First-principles data

Q: What does r²SCAN give for TaNbWSi6 in Fmm2, orthorhombic?
A: The EPC constant λ is 0.247 and the electron mean free path λ (300 K) is 13.61 nm.

Task: estimate the r²SCAN result for Y3Ir2Au in P4/mmm (remark: doubtful).
Answer: EPC constant λ 0.250

Q: What does r²SCAN give for HfTaWMo in Cmm2, orthorhombic?
A: The EPC constant λ is 0.731 and the electron mean free path λ (300 K) is 4.664 nm.

Q: What does r²SCAN give for Mg2Ag6B in Fm-3m, cubic?
A: The EPC constant λ is 0.507 and the electron mean free path λ (300 K) is 8.250 nm.

Task: estimate the GGA-PBEsol result for WAl in Fd-3m, cubic.
Answer: EPC constant λ 0.271 and electron mean free path λ (300 K) 11.26 nm

Task: estimate the GGA-PBEsol result for LaRu in Pm-3m, cubic.
Answer: EPC constant λ 1.383 and electron mean free path λ (300 K) 2.597 nm

Q: What does r²SCAN give for Ti4W3Al in Pmmm, orthorhombic?
A: The EPC constant λ is 0.909 and the electron mean free path λ (300 K) is 2.528 nm.

Q: What does r²SCAN give for AgZn2Al in Pmmn, orthorhombic?
A: The EPC constant λ is 0.361 and the electron mean free path λ (300 K) is 16.02 nm.